First-principles data

crystal & space group & method & 450 nm reflectance [%] & 550 nm reflectance [%] & 633 nm reflectance [%] & 650 nm reflectance [%] \\
\hline
Tm3Ni6Si2 & Im-3m & r2SCAN & 51 & 66 & 69 & 69 \\
La2MgZn5 & Cmcm & r2SCAN & 60 & 60 & 56 & 56 \\
Y2PdZn & P21/m & r2SCAN & 44 & 55 & 61 & 62 \\
ScPd2Ga & P63/mmc & r2SCAN & 47 & 35 & 45 & 49 \\
Zr2MnGa & P4/mmm & r2SCAN & 48 & 54 & 58 & 59 \\
Cr2Te3 & P-31c & r2SCAN & 36 & 37 & 37 & 36 \\
ScPdCu & I4mm & r2SCAN & 40 & 36 & 31 & 31 \\
CaAu10Sn & Pmmm & r2SCAN & 51 & 56 & 65 & 67 \\